DFT results

| formula | symmetry | functional | remark | result |
|---|---|---|---|---|
| indium gallium aluminum phosphide (In2Ga3AlP6) | C2, No. 5 | GGA-PBE | - | mean nearest-neighbour (NN) distance of phosphorus for a coordination number of 4 2.450 Å |
| CdSnAsP | I212121, No. 24 | GGA-PBE | - | mean nearest-neighbour (NN) distance of phosphorus for a coordination number of 4 2.586 Å |
| Ga4PN3 | Cm, No. 8 | r²SCAN | - | mean nearest-neighbour (NN) distance of phosphorus for a coordination number of 4 2.136 Å; mean nearest-neighbour (NN) distance of nitrogen for a coordination number of 4 1.936 Å |
| CdAsP | I212121, No. 24 | GGA-PBEsol | - | mean nearest-neighbour (NN) distance of phosphorus for a coordination number of 4 2.459 Å |
| Li6AsPO8 | Pm, No. 6 | GGA-PBE | - | mean nearest-neighbour (NN) distance of phosphorus for a coordination number of 4 1.563 Å; mean nearest-neighbour (NN) distance of arsenic for a coordination number of 4 1.724 Å |
| Ag6AsPO8 | P23 | GGA-PBEsol | doubtful | mean nearest-neighbour (NN) distance of phosphorus for a coordination number of 4 1.560 Å; mean nearest-neighbour (NN) distance of arsenic for a coordination number of 4 1.713 Å |
| Cu6AsPS8 | Pm, No. 6 | GGA-PBE | - | mean nearest-neighbour (NN) distance of phosphorus for a coordination number of 4 2.121 Å; mean nearest-neighbour (NN) distance of arsenic for a coordination number of 4 2.280 Å |
| CsH2PO4 | P21/m, No. 11 | GGA-PBE | - | mean nearest-neighbour (NN) distance of phosphorus for a coordination number of 4 1.557 Å |
| ordered Ga0.5Al0.5As0.5P0.5 | I212121, No. 24 | r²SCAN | - | mean nearest-neighbour (NN) distance of phosphorus for a coordination number of 4 2.374 Å |
| In5GaP3Sb3 | Pm, No. 6 | GGA-PBEsol | - | mean nearest-neighbour (NN) distance of phosphorus for a coordination number of 4 2.569 Å |
| In2Ga2AsP3 | Pm | GGA-PBE | - | mean nearest-neighbour (NN) distance of phosphorus for a coordination number of 4 2.489 Å; mean nearest-neighbour (NN) distance of arsenic for a coordination number of 4 2.568 Å |
| thortveitite-type Mn2P2O7 | C2/m, No. 12 | GGA-PBE | - | mean nearest-neighbour (NN) distance of phosphorus for a coordination number of 4 1.555 Å |
| Ga3AsPN | P21, No. 4 | GGA-PBEsol | - | mean nearest-neighbour (NN) distance of phosphorus for a coordination number of 4 2.355 Å; mean nearest-neighbour (NN) distance of arsenic for a coordination number of 4 2.438 Å |
| Ga4Al2N4SbP | Cm, No. 8 | GGA-PBE | - | mean nearest-neighbour (NN) distance of phosphorus for a coordination number of 4 2.366 Å; mean nearest-neighbour (NN) distance of antimony for a coordination number of 4 2.714 Å |
| In4Ga2AsP5 | Cm, No. 8 | r²SCAN | - | mean nearest-neighbour (NN) distance of phosphorus for a coordination number of 4 2.498 Å; mean nearest-neighbour (NN) distance of arsenic for a coordination number of 4 2.553 Å |
| Ga3PAs2 | Cm, No. 8 | GGA-PBE | - | mean nearest-neighbour (NN) distance of phosphorus for a coordination number of 4 2.411 Å |